Within PBE0-D3(BJ)//ωB97X-D3(BJ), the gas-phase ion-pair formation e⁻ + MoO2ClBr → MoO2Cl⁺ + Br⁻ + e⁻ (remark: not checked against measurements) is found to have a 0 K thermochemical threshold energy of 9.70 eV.

the gas-phase DI channel e⁻ + AlH2(OH2) → 2e⁻ + AlH(OH2)⁺ + H was studied in PBE0-D3(BJ)//ωB97X-D3(BJ) (remark: not checked against measurements), where its 0 K thermochemical threshold energy equals 9.05 eV.

the gas-phase dissociative ionization e⁻ + NHiPr → MeCH=NH + CH3⁺ + 2 e⁻ (parent molecule: isopropylaminyl radical) was studied in r²SCAN-D4//ωB97X-D3(BJ) (remark: not checked against measurements), where its 0 K thermochemical threshold energy equals 10.86 eV.

the electron-impact fragmentation of SnH(NH2) gas into the positive ion SnH⁺ and the negative ion NH2⁻ was studied in CCSD(T)//ωB97X-D3(BJ) (remark: not checked against measurements), where its 0 K thermochemical threshold energy equals 9.78 eV.

Within ωB97M-V//ωB97X-D3(BJ), the gas-phase dissociative electron attachment e⁻ + GeCl3(OiPr) → GeCl3 + OiPr⁻ (remark: not checked against measurements) is found to have a 0 K thermochemical threshold energy of 1.96 eV.

Within ωB97M-V//ωB97X-D3(BJ), the gas-phase dissociative ionization e⁻ + SiCl4(PMe3) → SiCl4⁺ + PMe3 + 2 e⁻ (remark: not checked against measurements) is found to have a 0 K thermochemical threshold energy of 11.52 eV.

the gas-phase ion-pair formation e⁻ + Mo(NtBu)2(NMe2) → Mo(NtBu)(NMe2)⁻ + NtBu⁺ (rearranged) + e⁻ was studied in B2GP-PLYP-D3(BJ)//ωB97X-D3(BJ) (remark: not checked against measurements; spin-contaminated), where its 0 K thermochemical threshold energy equals 10.53 eV.

Within PBE0-D3(BJ)//ωB97X-D3(BJ), the gas-phase dissociative ionization e⁻ + AlH(nPr) → AlH + nPr⁺ (rearranged) + 2 e⁻ (remark: not checked against measurements) is found to have a 0 K thermochemical threshold energy of 9.04 eV.

Within B2GP-PLYP-D3(BJ)//ωB97X-D3(BJ), the gas-phase dissociative ionization e⁻ + MeCN → CN⁺ + CH3 + 2 e⁻ (parent molecule: acetonitrile) (remark: this method's mean absolute error is over its lab check's limit) is found to have a 0 K thermochemical threshold energy of 19.39 eV.

the gas-phase dissociative electron attachment e⁻ + Pd(allyl)H → Pd(allyl) + H⁻ was studied in r²SCAN-D4//ωB97X-D3(BJ) (remark: not checked against measurements), where its 0 K thermochemical threshold energy equals 2.18 eV.

Within r²SCAN-D4//ωB97X-D3(BJ), the reaction Ni(PF3)4(g) + e⁻ → Ni(PF3)3⁺(g) + PF3(g) + 2e⁻ (remark: not checked against measurements; the double hybrid and the other functionals disagree) is found to have a 0 K thermochemical threshold energy of 10.03 eV.

Within r²SCAN-D4//ωB97X-D3(BJ), the dissociative attachment of a free electron to GeH2(NH2)2 (gas phase, products GeH(NH2)2⁻ and H) (remark: not checked against measurements) is found to have a 0 K thermochemical threshold energy of 1.97 eV.

the gas-phase dissociative ionization e⁻ + IrBr → Ir + Br⁺ + 2 e⁻ was studied in r²SCAN-D4//ωB97X-D3(BJ) (remark: not checked against measurements; includes a large, rough spin-orbit shift), where its 0 K thermochemical threshold energy equals 15.05 eV.

Within PBE0-D3(BJ)//ωB97X-D3(BJ), dissociative electron attachment to gas-phase N2H2 giving N2H⁻ (a weakly bound complex of fragments) + H (parent molecule: diazene) (remark: not checked against measurements) is found to have a 0 K thermochemical threshold energy of 1.78 eV.

the electron-attachment-induced cleavage of vapor-phase IrO2H into neutral IrO2 and the atomic hydrogen anion was studied in ωB97M-V//ωB97X-D3(BJ) (remark: not checked against measurements), where its 0 K thermochemical threshold energy equals 2.64 eV.

Within CCSD(T)//ωB97X-D3(BJ), the gas-phase dissociative electron attachment e⁻ + SiCpCl → SiCl + Cp⁻ (remark: not checked against measurements) is found to have a 0 K thermochemical threshold energy of 1.35 eV.

Within B2GP-PLYP-D3(BJ)//ωB97X-D3(BJ), the gas-phase dissociative ionization e⁻ + Mo(iPrCp)H → MoH + iPrCp⁺ (rearranged) + 2 e⁻ (remark: not checked against measurements; a ground state's spin is unsure) is found to have a 0 K thermochemical threshold energy of 10.38 eV.

Within r²SCAN-D4//ωB97X-D3(BJ), the gas-phase dissociative electron attachment e⁻ + Ni(C2Me2)(CO)2 → Ni(C2Me2)(CO)⁻ + CO (C2Me2: 2-butyne) (remark: not checked against measurements; the double hybrid and the other functionals disagree) is found to have a 0 K thermochemical threshold energy of 1.22 eV.

Within CCSD(T)//ωB97X-D3(BJ), the gas-phase dissociative electron attachment e⁻ + ZnMeF → ZnMe⁻ + F (remark: not checked against measurements) is found to have a 0 K thermochemical threshold energy of 4.77 eV.

Within B2GP-PLYP-D3(BJ)//ωB97X-D3(BJ), the gas-phase ion-pair formation e⁻ + CoCp2 → CoCp⁺ + Cp⁻ + e⁻ (remark: not checked against measurements; a ground state's spin is unsure) is found to have a 0 K thermochemical threshold energy of 8.88 eV.

Within B2GP-PLYP-D3(BJ)//ωB97X-D3(BJ), the gas-phase dissociative ionization e⁻ + GaMe2(dmae) → GaMe2 + dmae⁺ (rearranged) + 2 e⁻ (dmae: 2-dimethylaminoethoxo) (remark: not checked against measurements) is found to have a 0 K thermochemical threshold energy of 9.64 eV.

Within ωB97M-V//ωB97X-D3(BJ), the electron-attachment-induced cleavage of vapor-phase MoOCl2 into neutral MoCl2 and the atomic oxygen anion (remark: not checked against measurements; unsure, as CCSD(T) disagrees) is found to have a 0 K thermochemical threshold energy of 5.05 eV.

Within CCSD(T)//ωB97X-D3(BJ), electron-impact ion-pair formation from gas-phase CrOCl2 giving CrOCl⁺ and Cl⁻ (remark: not checked against measurements; some of this molecule's thresholds have a large triples correction; a ground state's spin is unsure; spin-contaminated) is found to have a 0 K thermochemical threshold energy of 9.37 eV.

Within CCSD(T)//ωB97X-D3(BJ), the gas-phase DI channel e⁻ + ReO3F → 2e⁻ + ReO2F⁺ + O (remark: not checked against measurements; some of this molecule's thresholds have a large triples correction) is found to have a 0 K thermochemical threshold energy of 16.04 eV.

Within PBE0-D3(BJ)//ωB97X-D3(BJ), the gas-phase dissociative electron attachment e⁻ + ZnMe(NiPr2) → ZnMe + NiPr2⁻ (remark: not checked against measurements) is found to have a 0 K thermochemical threshold energy of 2.32 eV.

the gas-phase dissociative ionization e⁻ + ZnEt(iPr) → ZnEt⁺ + iPr + 2 e⁻ was studied in ωB97M-V//ωB97X-D3(BJ) (remark: not checked against measurements), where its 0 K thermochemical threshold energy equals 9.56 eV.

the gas-phase ion-pair formation e⁻ + Co(MeCp)H → Co(MeCp)⁺ + H⁻ + e⁻ was studied in PBE0-D3(BJ)//ωB97X-D3(BJ) (remark: not checked against measurements), where its 0 K thermochemical threshold energy equals 8.85 eV.

Within ωB97M-V//ωB97X-D3(BJ), the electron-attachment-induced cleavage of vapor-phase BH3(OH2) into neutral BH2(OH2) and the atomic hydrogen anion (remark: not checked against measurements) is found to have a 0 K thermochemical threshold energy of 3.66 eV.

the gas-phase ion-pair formation e⁻ + Sb(iPr)Cl2 → Sb(iPr)Cl⁺ + Cl⁻ + e⁻ was studied in r²SCAN-D4//ωB97X-D3(BJ) (remark: not checked against measurements), where its 0 K thermochemical threshold energy equals 7.61 eV.

the gas-phase DEA channel SnF2(OH) + e⁻ → SnF2 + OH⁻ was studied in ωB97M-V//ωB97X-D3(BJ) (remark: not checked against measurements), where its 0 K thermochemical threshold energy equals -0.13 eV.

Within ωB97M-V//ωB97X-D3(BJ), the gas-phase DI channel e⁻ + GeH2FCl → 2e⁻ + GeH2Cl⁺ + F (remark: not checked against measurements) is found to have a 0 K thermochemical threshold energy of 13.29 eV.

Within B2GP-PLYP-D3(BJ)//ωB97X-D3(BJ), the gas-phase DI channel e⁻ + InH2F → 2e⁻ + InH2⁺ + F (remark: not checked against measurements) is found to have a 0 K thermochemical threshold energy of 11.72 eV.